formula	symmetry	system	functional	remark	E_vac − EF [eV]
Mg₂TiAu₃	P4/mmm	(110)-oriented surface, film thickness 4.5 Å	DFT-HSE06	-	3.91
Co5Ni	P-62m	(10-10) surface, 11.1 Å film	BEEF-vdW	-	4.61
La₃Bi₂Se	P3̄m1	(101̄0)-oriented surface, film thickness 3.9 Å	DFT-PBEsol	-	3.00
V₃Al	Cmmm	(010)-oriented surface, film thickness 4.2 Å	DFT-r2SCAN	-	4.77
MgYAuCu	F4̄3m	(110)-oriented surface, film thickness 4.7 Å	r²SCAN+D3(BJ)	-	3.26
In5As2Sb3	R-3m	(11-20) surface, 8.2 Å film	DFT-r2SCAN	-	4.66
Pu₂Rh₂In	P4/mbm	(100)-oriented surface, film thickness 11.1 Å	DFT (LDA)	-	3.43
Fe₃GeTe₂	P6₃/mmc	two-dimensional structure, 2-layer stack	r²SCAN+rVV10	-	4.64
ZrAuCu	P6̄m2	(112̄0)-oriented surface, film thickness 11.2 Å	DFT-HSE06	-	4.21
Sr₆RhGa₂	P6̄2m	(101̄0)-oriented surface, film thickness 22.9 Å	r²SCAN+SOC	-	2.42
Fe₅Si	P3̄m1	(112̄0)-oriented surface, film thickness 5.9 Å	DFT-HSE06	doubtful	4.63
Hf₂Nb₂CN₂	Imm2	(010)-oriented surface, film thickness 11.2 Å	DFT-r2SCAN	-	3.23
K₂NaCdF₆	I4/m	(100)-oriented surface, film thickness 6.0 Å	r²SCAN+SOC	-	7.95
Ti₂C	-	(100) surface slab, ≈10 Å thick, Ti → Ta substitution at the outermost Ti sites	rMS-RPBEl	-	3.31
YTiIr₂Al	I4̄m2	(100)-oriented surface, film thickness 6.0 Å	DFT-PBEsol	-	3.91
NbRh	P4/mmm	(101)-oriented surface, film thickness 11.4 Å	TM	doubtful: the cells may differ in a second way, such as a distortion that only some of them made, so their differences needn't come from the stated change	4.35
ZrSnTe4	-	sheet	MS-B86bl	-	5.25
TaSnPtS₆	Cm	two-dimensional structure, 1-layer	DFT-r2SCAN	doubtful	5.31
HfTaSi2C4	P3m1	(11-20) surface, 8.1 Å film	DFT-HSE06	-	3.35
Sr₆N₂OF₃	C2/m	(010)-oriented surface, film thickness 11.1 Å	DFT-r2SCAN	-	2.81
half-Heusler MgPdSb	-	(110)-oriented surface, film thickness 19.9 Å	r²SCAN+SOC	-	4.43
Na2PtS2	Immm	(010) surface, 9.9 Å film	DFT-PBEsol	-	4.64
Ca₅Pd₄Au	P4/mmm	(101)-oriented surface, film thickness 13.7 Å	DFT-HSE06	-	3.31
Ru3Ni	P-6m2	(11-20) surface, 6.7 Å film	DFT-PBEsol	-	4.58
Mn6Co5Ni	Immm	(001) surface, 18.0 Å film	BEEF-vdW	-	4.75
Ni3ZnAl2	P4/mmm	(110) surface, 8.1 Å film	DFT-r2SCAN	-	4.83
FePt₅	P6̄2m	(101̄0)-oriented surface, film thickness 12.4 Å	DFT-HSE06	-	5.11
TaW₂Mo₄	I4mm	(110)-oriented surface, film thickness 11.1 Å	DFT-r2SCAN	-	4.59
Sr₃PdCu	-	(010) surface slab, film thickness ~8 Å, plane indexed on the ordered lattice, Ba replacing the outermost Sr atoms	optB88-vdW	-	2.63
AgCuAl	P2₁/m	(010)-oriented surface, film thickness 11.0 Å	DFT-r2SCAN	doubtful	4.73
RhAu₄	-	(101) surface slab, approximately 10 Å thick, {531} in cubic notation	DFT-HSE06	-	5.27
YFe₂BSi	I4mm	(100)-oriented surface, film thickness 7.4 Å	DFT-r2SCAN	-	3.80